With HSE06 ΔSCF on r²SCAN geometries, we obtain for a Ga atom (neighbours O at 1.82, 1.84 and 1.90 Å; H at 1.60 Å; nearest metal Ga at 3.06 Å; 1.6 Å from the defect) at an O vacancy holding one H (charge -1; as H on metal; the missing O was bonded to 2 In and 1 Ga; nearest metals In at 2.0 Å, In at 2.1 Å, Ga at 2.1 Å, Zn at 2.7 Å and Zn at 3.2 Å) in amorphous InGaZnO_x (In/Ga/Zn molar ratio 2/1/1) (remark: not checked against measurements; a learned potential made the glass; it may ionize in a larger cell; metals trap two of the electrons, and in HSE06 such forms are almost never as stable as charge +1; without the cell's charged background, about 0.2 eV higher per unit of positive charge) a Ga 2p XPS binding energy shift vs. the mean over Ga atoms in the defect-free film of -0.32 eV. With r²SCAN ΔSCF, we obtain for a Ga atom (with a share of the trapped electrons; neighbours O at 1.89, 1.95, 2.01 and 2.06 Å; nearest metal Ga at 2.48 Å; 1.63 Å from the defect) at an O vacancy with one H 2.9 Å away (charge -1; as H on metal; the missing O was bonded to 3 Ga; the metals nearest to the vacant site are Ga at 1.6 Å, Ga at 1.6 Å, Ga at 2.1 Å, Ga at 3.4 Å and Ga at 3.4 Å) in amorphous Ga-Zn-O with Ga:Zn = 5:1 (remark: not checked against measurements; a learned potential made the glass; metals trap two of the electrons; without the cell's charged background, about 0.2 eV higher per unit of positive charge) a Ga 2p XPS binding energy shift vs. the mean over Ga atoms in the defect-free film of -0.71 eV. With HSE06 ΔSCF on r²SCAN geometries, we obtain for a defect pair of magnesium incorporated on the gallium sublattice and a vacancy on the arsenic sublattice in GaAs (gallium(III) arsenide) (charge -2, atom: Ga with 3 As at 2.51 to 2.63 Å and 1 Mg at 2.89 Å, 2.0 Å from the defect) (remark: such values missed their lab check, which had only other elements; one k-point can split like atoms by about 0.3 eV) a Ga 2p core-level shift relative to the perfect crystal of -1.15 eV. With r²SCAN ΔSCF, we obtain for a defect pair of aluminum incorporated on the zirconium sublattice and gallium incorporated on the hafnium sublattice in ordered Hf0.5Zr0.5O2 (No. 7) (polar orthorhombic phase, Hf and Zr in alternate (001) planes, charge -2, atom: Ga with 5 O at 1.90 to 2.13 Å, part of the defect) (remark: such values missed their lab check, which had only other elements) a Ga 2p XPS chemical shift vs. Ga on the Hf site (q = -1) of -0.08 eV, an initial-state contribution to the Ga 2p core-level shift relative to substitutional Ga on the Hf site in charge state -1 of -0.09 eV and a core-hole screening contribution to the Ga 2p binding-energy shift with respect to substitutional Ga_Hf with charge -1 of 0.01 eV. With HSE06 ΔSCF on r²SCAN geometries, we obtain for a Ga atom (neighbours O at 1.83, 1.85, 1.87 and 1.92 Å; nearest metal Ga at 3.13 Å; 2.21 Å from the defect) at interstitial H (charge +1; as a hydroxyl; nearest metals Ga at 2.2 Å, Ga at 2.4 Å, Zn at 2.5 Å, Zn at 2.7 Å and Zn at 2.9 Å) in amorphous Ga-Zn-O with Ga:Zn = 1:2 (remark: not checked against measurements; a learned potential made the glass; without the cell's charged background, about 0.2 eV higher per unit of positive charge) a Ga 2p XPS binding energy shift vs. the mean over Ga atoms in the defect-free film of 0.42 eV. Calculations on a Ga atom (neighbours O at 1.89, 1.91, 1.94 and 1.99 Å; H at 1.67 Å; nearest metal Ga at 2.88 Å; 1.67 Å from the defect) at interstitial H (charge -1; as H on metal; nearest metals Ga at 1.7 Å, Zn at 1.7 Å, Zn at 2.7 Å, Ga at 3.3 Å and Ga at 3.3 Å) in InGaZnO4 (amorphous) with HSE06 ΔSCF on r²SCAN geometries (remark: not checked against measurements; a learned potential made the glass; usually not the lowest form at this charge; includes a lasting rearrangement of the glass; without the cell's charged background, about 0.2 eV higher per unit of positive charge) yield a Ga 2p XPS binding energy shift vs. the mean over Ga atoms in the defect-free film of 0.00 eV. With LAK ΔSCF on r²SCAN geometries, we obtain for a Ga atom (with a share of the trapped electrons; neighbours O at 1.88, 1.91, 2.04 and 2.12 Å; nearest metal In at 2.75 Å; 2.75 Å from the defect) at interstitial H (charge -1; as a hydroxyl; nearest metals Zn at 2.4 Å, Zn at 2.4 Å, Zn at 2.4 Å, Ga at 2.6 Å and In at 2.7 Å) in amorphous InGaZnO_x (In/Ga/Zn molar ratio 5/1/6) (remark: not checked against measurements; a learned potential made the glass; it may ionize in a larger cell; metals trap two of the electrons, and in HSE06 such forms are almost never as stable as charge +1; includes a lasting rearrangement of the glass; without the cell's charged background, about 0.2 eV higher per unit of positive charge) a Ga 2p XPS binding energy shift vs. the mean over Ga atoms in the defect-free film of -1.16 eV. With r²SCAN ΔSCF on HSE06 geometries, we obtain for a Ga atom (bonded to 1 H at 1.84 Å and 4 N at 1.97 to 2.04 Å; bonded to the added H; 4.2 Å into the Al0.25Ga0.75N from the interface at the Ga face (0001) of GaN) at interstitial H (charge -1; 4.8 Å into the Al0.25Ga0.75N from the interface at the Ga face (0001) of GaN) in a stack of coherent epitaxial film of Al0.25Ga0.75N on the (0001) surface of GaN (remark: atoms' shifts narrowly missed their lab check; one small model of the interface; the alloy is an ordered stand-in; includes this model's interface dipole) a ΔBE(Ga 2p) vs. the interior average of defect-free GaN of -0.58 eV. With HSE06 ΔSCF, we obtain for a Ga atom (bonded to 5 O at 1.79 to 2.16 Å; 2.7 Å from the defect's centre; 4.7 Å into the amorphous InGaZnO4 from the interface) at an O vacancy with added N (charge +5; 2.8 Å into the amorphous InGaZnO4 from the interface) in a stack of a-SiO2/a-InGaZnO4 stack (model 2) (remark: atoms' shifts narrowly missed their lab check; one small model of the interface; includes a wider rearrangement of the stack; an unsure alignment; atoms move off their sites; the defect has rebonded away from its first site) a Ga 2p chemical shift relative to the same atom in the absence of the defect of 1.14 eV. With LAK ΔSCF on r²SCAN geometries, we obtain for a Ga atom (neighbours O at 1.82, 1.82, 1.84 and 1.89 Å; nearest metal Ga at 3.03 Å) in amorphous Ga-Zn-O with Ga:Zn = 1:1 (defect-free, quenched sample 5) (remark: not checked against measurements; a learned potential made the glass) a Ga 2p XPS binding energy shift vs. the mean over Ga atoms in the defect-free film of 0.06 eV. Calculations on a Ga atom (with a share of the trapped electrons; neighbours O at 1.89, 1.91 and 1.93 Å; nearest metal Zn at 2.43 Å; 4.11 Å from the defect) at interstitial H (charge -1; as a hydroxyl; nearest metals In at 2.6 Å, Zn at 2.8 Å, In at 2.8 Å, In at 2.9 Å and In at 3.0 Å) in amorphous In-Ga-Zn oxide (In:Ga:Zn = 3:1:1) with HSE06 ΔSCF on r²SCAN geometries (remark: not checked against measurements; a learned potential made the glass; it may ionize in a larger cell; metals trap two of the electrons, and in HSE06 such forms are almost never as stable as charge +1; includes a lasting rearrangement of the glass; without the cell's charged background, about 0.2 eV higher per unit of positive charge) yield a Ga 2p XPS binding energy shift vs. the mean over Ga atoms in the defect-free film of -0.76 eV. Calculations on a Ga atom (bonded to 4 N at 1.93 to 1.95 Å; 3.0 Å from the defect's centre; 3.3 Å into the Al0.25Ga0.75N from the interface at the metal face (0001) of Al0.25Ga0.75N) at interstitial H (charge +1; 1.4 Å into the Al0.25Ga0.75N from the interface at the metal face (0001) of Al0.25Ga0.75N) in a stack of Si3N4 on the polar planes of Al0.25Ga0.75N with PBEsol ΔSCF on HSE06 geometries (remark: atoms' shifts narrowly missed their lab check; one small model of the interface) yield a Ga 2p chemical shift relative to the same atom in the absence of the defect of 0.37 eV, an initial-state component of the Ga 2p CLS vs. the same atom in the defect-free cell of 0.38 eV and a final-state term of ΔEB(Ga 2p) relative to the same atom in the defect-free model of -0.01 eV. Calculations on silver incorporated on the gallium sublattice in GaN (gallium(III) nitride) (charge -2, atom: Ga with 4 N at 1.86 to 1.97 Å, 3.2 Å from the defect) with HSE06 ΔSCF on r²SCAN geometries (remark: such values missed their lab check, which had only other elements) yield a Ga 2p core-level shift relative to the perfect crystal of -0.99 eV. Calculations on a Ga atom (neighbours O at 1.85, 1.89 and 1.94 Å; H at 1.58 Å; nearest metal In at 3.22 Å; 1.58 Å from the defect) at an O vacancy holding one H (charge +1; as H on metal; the missing O was bonded to 1 In and 2 Ga; nearest metals Ga at 1.9 Å, Ga at 2.5 Å, In at 2.6 Å, In at 2.9 Å and Ga at 3.6 Å) in amorphous In-Ga oxide (In:Ga = 2:1) with r²SCAN ΔSCF (remark: not checked against measurements; a learned potential made the glass; without the cell's charged background, about 0.2 eV higher per unit of positive charge) yield a Ga 2p XPS binding energy shift vs. the mean over Ga atoms in the defect-free film of 0.13 eV. With HSE06 ΔSCF on r²SCAN geometries, we obtain for a Ga atom (with a share of the trapped electrons; neighbours O at 1.86, 1.89 and 1.91 Å; nearest metal Ga at 2.67 Å; 1.63 Å from the defect) at an O vacancy (charge 0; the missing O was bonded to 3 Ga; nearest metals Ga at 1.6 Å, Ga at 1.7 Å, Ga at 2.3 Å, Ga at 2.9 Å and Ga at 3.1 Å) in amorphous In-Ga-O with In:Ga = 1:2 (remark: not checked against measurements; a learned potential made the glass) a Ga 2p XPS binding energy shift vs. the mean over Ga atoms in the defect-free film of -0.33 eV. With r²SCAN ΔSCF, we obtain for a Ga atom (neighbours O at 1.79, 1.81 and 1.90 Å; H at 1.69 Å; nearest metal Ga at 3.11 Å; 1.69 Å from the defect) at an O vacancy holding two H (charge +2; as one H on metal and a hydroxyl; the missing O was bonded to 2 In and 1 Ga; nearest metals Ga at 1.8 Å, In at 2.1 Å, In at 2.5 Å, Ga at 2.9 Å and Zn at 3.1 Å) in amorphous InGaZnO_x (In/Ga/Zn molar ratio 2/3/1) (remark: not checked against measurements; a learned potential made the glass; without the cell's charged background, about 0.2 eV higher per unit of positive charge) a Ga 2p XPS binding energy shift vs. the mean over Ga atoms in the defect-free film of 0.56 eV.